Computed values

IrPdCuAl (space group F-43m), +1% uniaxial strain along [110] | MACE-MPA-0 (machine-learned potential) | volume 13.7 Å³ per atom
TiPt4Al (space group Cmmm), +3% isotropic strain within the (001) plane | optB88-vdW | density of states within about 0.2 eV of the Fermi level 0.424 states/eV per atom